Simulation summary

ωB97X-D3(BJ) run on gaseous Mg(NHMe)(NEtMe)⁻, doublet, anion of: (ethylmethylamido)(methylamido)magnesium finished: shortest Mg-N distance (center to ligand) = 1.967 Å, longest Mg-N distance (center to ligand) = 1.987 Å, N-Mg-N angle = 125 degrees